DFT results

Q: What does HSE06 hybrid DFT give for Al4InSbAs4 (R3m) ((11-20) biaxial strain, ε∥ = +1%, ε⊥ = 0)?
A: The calculated lowest direct bandgap is 1.179 eV, the strain energy is 2.521 meV atom⁻¹ and the mean in-plane normal stress in the tension-positive convention is 1.568 GPa.

Q: What does r²SCAN+D4 give for AlGa3PAs3 (Pmm2)?
A: The calculated lowest direct bandgap is 1.596 eV.

Q: What does DFT (PBEsol) give for In3Ga5P8 (P3m1)?
A: The calculated lowest direct bandgap is 0.625 eV.

Task: estimate the B1WC result for wurtzite-derived Zn2PN3 ((010) biaxial strain, ε∥ = +2%, ε⊥ = 0).
Answer: calculated lowest direct bandgap 4.545 eV

Task: estimate the DSH result for Ba3B2Sn3O12 (P-62m) (on the lattice of Ba3B2Ti3O12).
Answer: calculated lowest direct bandgap 7.024 eV

Q: What does rev-vdW-DF2 give for Al4TeSeS2 (R3m) (under 4 GPa pressure)?
A: The calculated lowest direct bandgap is 1.151 eV.

Task: estimate the SCAN+rVV10 result for AlYO3 (Imma) (-3% axial strain along [100] at fixed cross-section).
Answer: calculated lowest direct bandgap 4.932 eV

Task: estimate the r²SCAN+rVV10 result for SnGeBi2S5 (R3m) (remark: doubtful: the gap is so narrow that the bands may be crossed or inverted).
Answer: calculated lowest direct bandgap 0.202 eV

Task: estimate the HSE06 hybrid DFT result for LuSbO4 (Cmmm) (with the lattice vectors of ScSbO4).
Answer: calculated lowest direct bandgap 3.741 eV

Task: estimate the HSE06 hybrid DFT result for Cu4ZrS4 (I-42m) (+1.6% biaxial strain in the (110) plane, other dimensions held).
Answer: calculated lowest direct bandgap 2.925 eV

Q: What does N12-SX give for SnKH (Ama2) ((001) in-plane biaxial strain of -1%)?
A: The calculated lowest direct bandgap is 0.939 eV.

Task: estimate the HSE06 hybrid DFT result for B3 BeSe.
Answer: calculated lowest direct bandgap 5.376 eV
In the lab, it shows a smallest direct gap of 5.5 eV (zincblende, direct gap at zone centre).

Q: What does B3PW91 give for AgK2Sb (Cmcm) ([100] axis strained uniaxially by -2.25%)?
A: The calculated lowest direct bandgap is 2.377 eV, the strain energy is 2.114 meV atom⁻¹ and the uniaxial stress (tension positive) is -0.852 GPa.

Task: estimate the B1WC result for thortveitite (Sc2Si2O7) (C2/m) ([001] axis strained uniaxially by +1%).
Answer: calculated lowest direct bandgap 6.288 eV

Task: estimate the HSE06 hybrid DFT result for Ag6SrF8 (R-3).
Answer: calculated lowest direct bandgap 2.465 eV

Q: What does DFT (PBEsol) give for Cd4MgTe5 (I-4m2)?
A: The calculated lowest direct bandgap is 0.936 eV.